First-principles data

GGA-PBE gives neutral selenium on the molybdenum site (SeMo) in TaMoSe₄ (P6̄m2) (pure-element reservoirs, 24-atom supercell) (remark: doubtful: it includes the strain energy of another functional's geometry) a formation energy of 4.77 eV.
GGA-PBEsol gives the (110) facet of chalcopyrite CuAlTe₂ (4.2 Å slab) a mean distance to the nearest neighbour of 2.542 Å, a distance between the film's outermost nuclei of 3.060 Å and a shortest distance between two atoms of 2.489 Å.